(Al, Li) co-doped anatase TiO2 (1 Al_Ti + 1 Li_i in 16 f.u.), most stable of the configurations tested, unstressed, C2 space group, axes in the ideal anatase setting with a ≤ b by LDA (remark: the same calculation in r2SCAN+rVV10 missed its lab check) => soft-mode fraction of the ionic dielectric constant along a 0.18, proportion of the ionic dielectric response along b arising from the soft phonon 0.18
perovskite compound SrTiO3, (110) film clamped to the lattice of LaNiO3, space group Imma, pseudocubic axes a ≤ b by LDA (remark: the same calculation in r2SCAN+rVV10 missed its lab check; functionals disagree on whether it's polar; r2SCAN+rVV10 missed a lab check of how strain shifts anatase's soft mode; omits the quantum motion that keeps real SrTiO3 non-polar) => soft-mode fraction of the ionic dielectric constant along a 0.52, proportion of the ionic dielectric response along b arising from the soft phonon 0.52
(Zn, La) co-substituted perovskite SrTiO3 (1 Zn on Ti sites and 2 La on Sr sites per 8 formula units), lowest-energy config. found, stress = 0, SG P1, pseudocubic a ≤ b ≤ c by LDA (remark: the same calculation in r2SCAN+rVV10 missed its lab check; the cell is polar, so this may be a frozen ferroelectric's response; omits the quantum motion that keeps real SrTiO3 non-polar) => soft-mode fraction of the ionic dielectric constant along a 0.19